{"formula": "In₂PSb", "sg": "P3m1", "xc": "PET-OMat-S+D3(BJ) (machine-learned potential)", "lowest zone-centre optic mode frequency (negative when imaginary) [cm^-1]": 34.31}
{"formula": "Sb₄Se₃Te₃", "sg": "Pm", "xc": "MACE-MPA-0+D3(BJ) (machine-learned potential)", "lowest zone-centre optic mode frequency (negative when imaginary) [cm^-1]": 50.92}
{"formula": "Ta₃GeSi₅", "sg": "C2", "xc": "PET-OMat-S (machine-learned potential)", "lowest zone-centre optic mode frequency (negative when imaginary) [cm^-1]": 102.0}
{"formula": "Ga₅PAs₄", "sg": "R3m", "xc": "PET-OMat-S (machine-learned potential)", "lowest zone-centre optic mode frequency (negative when imaginary) [cm^-1]": 43.23}
{"formula": "Ta₂WMo₂", "sg": "Fmmm", "xc": "PET-OMat-S (machine-learned potential)", "lowest zone-centre optic mode frequency (negative when imaginary) [cm^-1]": 69.77}
{"formula": "PbSnTe₃", "sg": "R3m", "xc": "PET-OMAD-S (machine-learned potential)", "lowest zone-centre optic mode frequency (negative when imaginary) [cm^-1]": 49.46}
{"formula": "TiCuAl₂", "sg": "P4/mmm", "xc": "PET-MAD-S 1.6 (machine-learned potential)", "lowest zone-centre optic mode frequency (negative when imaginary) [cm^-1]": 166.9}
{"formula": "Th₂SiGe", "sg": "Pmc2₁", "xc": "PET-MAD-S 1.6 (machine-learned potential)", "lowest zone-centre optic mode frequency (negative when imaginary) [cm^-1]": 73.17}
{"formula": "LiGaS₂ (lithium thiogallate)", "sg": "P-3m1", "xc": "DFT-PBEsol", "remark": "doubtful", "lowest zone-centre optic mode frequency (negative when imaginary) [cm^-1]": 160.3}
{"formula": "ScVSi4", "sg": "F222", "xc": "MACE-MPA-0 (machine-learned potential)", "lowest zone-centre optic mode frequency (negative when imaginary) [cm^-1]": 145.1}
{"formula": "NbRu2Al", "sg": "P4/mmm", "xc": "DFT-PBE", "lowest zone-centre optic mode frequency (negative when imaginary) [cm^-1]": 152.0}
{"formula": "NiAgCu₂", "sg": "P4mm", "xc": "DFT-PBEsol", "lowest zone-centre optic mode frequency (negative when imaginary) [cm^-1]": 116.0}
{"formula": "PtPdSe₂S₂", "sg": "P2₁/c", "xc": "DFT-PBEsol", "lowest zone-centre optic mode frequency (negative when imaginary) [cm^-1]": 10.56}
{"formula": "Ti₂HgSn", "sg": "Pmmm", "xc": "PET-OMat-S (machine-learned potential)", "lowest zone-centre optic mode frequency (negative when imaginary) [cm^-1]": 65.92}
{"formula": "Ga₃AlN₂P₂", "sg": "Cm", "xc": "DFT-PBEsol", "lowest zone-centre optic mode frequency (negative when imaginary) [cm^-1]": 99.53}
{"formula": "In2Ga2AlP5", "sg": "R3m", "xc": "PET-OMat-S (machine-learned potential)", "lowest zone-centre optic mode frequency (negative when imaginary) [cm^-1]": 43.17}